Simulation summary

1. Co4CuAl5 in P4/mmm, (1 0 1) surface, 11.1 Å slab: HSE E_vac − E_F 4.2 eV
2. fcc Ir in Fm-3m, (3 1 1) surface, 13.9 Å slab: r2SCAN+SOC E_vac − E_F 5.3 eV [observed: Ir (Fm-3m): work function = 5.3 eV (clean surface in vacuum)]
3. NbV2W3Mo6 in Cmmm, (0 1 0) surface, 9.4 Å slab: HSE E_vac − E_F 4.2 eV
4. FeAu4 in I4/mmm, (101) surface, 8.4 Å film: HSE E_vac − E_F 4.9 eV
5. Mg5Ga2 in C2/c, (001) surface, 9.1 Å film: GGA-PBEsol E_vac − E_F 3.8 eV
6. Sc2HfPd3Ge3 in Amm2, (0 1 0) surface, 11.6 Å slab: r²SCAN E_vac − E_F 3.5 eV
7. MoRuGe, (11-20) film, about 8 Å thick (on the ordered crystal's own axes): HSE E_vac − E_F 4.6 eV
8. MoAs in P-6m2, (11-20) surface, 10.0 Å slab: HSE E_vac − E_F 4.7 eV
9. CaMgNi2In4 in Amm2, (0 1 0) surface, 8.4 Å slab: N12 E_vac − E_F 3.5 eV
10. Ba2GaSe in Cmcm, (100) surface, 9.4 Å film: SG4 E_vac − E_F 2.0 eV
11. Li3SmBi2 in P-3m1, (11-20) surface, 4.7 Å slab: GGA-PBEsol E_vac − E_F 3.7 eV
12. RuRhCoAl in P3m1, (11-20) surface, 5.4 Å film: DFT-LDA E_vac − E_F 4.7 eV
13. RuCuZn2 in R-3m, (10-10) surface, 7.7 Å slab: HSEsol E_vac − E_F 4.5 eV
14. Nb2VAu2 in I4/mmm, (001) surface, 15.2 Å film: HSE E_vac − E_F 4.8 eV
15. W6Ag in R-3, (10-11) surface, 7.8 Å film: r²SCAN E_vac − E_F 4.3 eV
16. Mg2PtAg3O6 in C2/m, (010) surface, 13.8 Å film: GGA-PBEsol E_vac − E_F 4.8 eV
17. Ti3Te2 in I4/mmm, two-dimensional structure, 2 layers thick: r2SCAN+rVV10 E_vac − E_F 4.2 eV
18. YZr2Ga in Cmcm, (1 1 0) surface, 8.3 Å slab: DFT-LDA E_vac − E_F 3.4 eV
19. NbWMo2C2 in P2_1, (0 0 1) surface, 18.2 Å slab: SOGGA E_vac − E_F 3.9 eV
20. ScPdIn2 in Cmcm, (0 0 1) surface, 10.9 Å slab: r2SCAN+D3(BJ)-ATM (remark: doubtful: the differences between the cells may be largely numerical noise or rounding) E_vac − E_F 4.0 eV
21. VPt3Zn2, thin film exposing the (110) face, approximately 8 Å in thickness, {110}-oriented in the parent tetragonal frame, gold in place of the outermost platinum: GGA-PBEsol E_vac − E_F 4.9 eV
22. Pd2Cu2Sn in C2/m, (1 1 0) surface, 10.1 Å slab: mBEEF E_vac − E_F 4.4 eV
23. Ta5Pt in C2/m, (1 1 0) surface, 6.3 Å slab: GGA-PBEsol E_vac − E_F 4.0 eV
24. YPd2Zn4 in P4_2/mnm, (1 0 0) surface, 11.0 Å slab: DFT-LDA E_vac − E_F 4.4 eV